formula	case	functional	remark	isotropic hyperfine coupling constant of ⁶⁷Zn [MHz]	axial component (A∥ − A_iso)/2 of the ⁶⁷Zn hyperfine tensor [MHz]
wurtzite ZnO	silicon substitutional on zinc next to a silver substitutional on zinc (Si_Zn–Ag_Zn), charge +2, spin 1/2, about C1 symmetry, nucleus: Zn with 4 O at 1.94 to 2.13 Å, 3.39 Å from the atom with the most spin	DD-PBE0 on HSE06 geometries	the isotropic part lacks core polarization	-7.68	-0.93